Computed values

Sr2Pt6GeSi [C2/m] by r2SCAN → mean atomic volume 20.5 Å³/atom
BaRhGa4 [Pmma] by r2SCAN → mean atomic volume 21.1 Å³/atom
YFeSn3 [Cmmm] by r2SCAN → mean atomic volume 24.1 Å³/atom
Hg2SIBr [C2/m] by r2SCAN+rVV10 → mean atomic volume 31.1 Å³/atom
Ba2Zn2SnSi [P-6m2] by r2SCAN → mean atomic volume 29.4 Å³/atom
NiAu [P4/nmm] by r2SCAN → mean atomic volume 14.1 Å³/atom
RbGa3I4 [Cmmm] by r2SCAN+rVV10 → mean atomic volume 38.1 Å³/atom
AgGa(SeO3)2 [Pnma] by r2SCAN → mean atomic volume 13.2 Å³/atom